Calculated properties

At the LDA level, polar orthorhombic (Pca21) ZrO2 with Al on 6.25% of the cation sites and compensating vacancies on 1.56% of the O sites (stress-free, one quasi-random Zr30Al2O63 cell, uniform polarization reversal with oxygen crossing the cation planes, through Pbcm) (remark: the same calculation in r2SCAN+rVV10 missed its lab check; real films switch at far lower fields) shows a theoretical intrinsic coercivity from the steepest slope of the polarization-reversal path, forward of 16.6 MV/cm and an ideal coercive field from the steepest point of the switching energy profile, backward of 14.1 MV/cm.
According to r²SCAN+rVV10, individual Fe atom on free-standing graphene with a pore-6 defect (six atoms of one ring removed) and 6 O substitutionals on the rim sites (remark: this method missed its lab check) has a binding energy at the global-minimum site with respect to the free atom, positive if bound of 1.36 eV, a ΔE at the most stable site vs. bulk Fe of 3.53 eV and a most favourable site energy, adatom on the perfect sheet taken as zero of -0.70 eV.
At the rev-vdW-DF2 level, the reaction Al(N(CH3)2)2F* → Al(N(CH3)2)F* + N(CH3)2* on Al-terminated RuAl(100) (remark: this method puts whole depositions too far uphill) shows a ΔE_rxn (species adsorbed separately) of 1.06 eV.
At the RPBE//rev-vdW-DF2 level, H atom transfer from adsorbed SiH2Br2 to the Si-terminated (112) surface of tetragonal WSi2, leaving SiHBr2* (remark: not checked against measurements) shows a ΔE_rxn (species adsorbed separately) of -1.26 eV.
At the r²SCAN ΔSCF on r²SCAN+rVV10 geometries level, a surface Ta atom (bonded to 5 N, and to C of the adsorbate; 0.7 Å below the adsorbate-free surface's top heavy atom) beside intact adsorbed SiMe3(NHSiMe3) on clean cubic TaN(100) in a distorted geometry (coverage 0.65 per nm²) (remark: its lab check passed, but had no case like this; the thin slab distorts; the surface is metastable, as it has a lower form; the slab is probably too thin, so it may be 0.4 eV off; its calibration, in a metal, may not carry over; at best metastable, as a reacted form is lower) shows a binding energy of the Ta 4f7/2 photoemission line (zero at the Fermi level, calibrated using one measured line) of 23.90 eV.
At the HSE06 ΔSCF on r²SCAN geometries level, a Zn atom (neighbours O at 1.92, 1.96 and 2.00 Å; H at 1.69 Å; nearest metal Zn at 3.01 Å; 1.69 Å from the defect) at interstitial H (charge -1; as H on metal; nearest metals Zn at 1.7 Å, Zn at 1.8 Å, In at 2.2 Å, Zn at 3.3 Å and Zn at 3.3 Å) in a-In-Zn-O (cation ratio In:Zn = 1:1) (remark: not checked against measurements; a learned potential made the glass; usually not the lowest form at this charge; includes a lasting rearrangement of the glass; without the cell's charged background, about 0.2 eV higher per unit of positive charge) shows a Zn 2p core-level binding energy shift relative to the Zn average in the defect-free film of 0.11 eV.
At the optB88-vdW//rev-vdW-DF2 level, the reaction Ni(dmap)* + H* → Ni* + Hdmap* on Ni/Si-terminated NiSi(111) (Hdmap: 1-dimethylamino-2-propanol, dmap: 1-dimethylamino-2-propoxide) (remark: the same calculation in rev-vdW-DF2 missed its lab check; the saddle is only one stage's, and another may be higher; a much lower path may exist; DFT didn't follow the whole path) shows an activation barrier with respect to the separately adsorbed reactants of 2.50 eV.
At the r²SCAN+rVV10 level, the removal of one surface atom as SiF2(g) on initially bare Si(100), with buckled dimers (p(2×2)), after adsorbing 1.7 HF per nm² (1.18 nm² cell) (remark: not checked against measurements; an upper bound) shows a ΔE_rem (minimum over sites found, any ligands supplied by the surface) of 5.36 eV.